Computed values

compound; functional; effective work function of the gate electrode (Φm,eff) [eV]
TiC metal gate on 1.8 nm HfO₂ over 0.7 nm SiO₂ (cap plane: 1 Si, oxygen plane: 2 N, contact plane: 4 Hf); PBEsol interface lineup with HSE06 oxide band edges; 3.82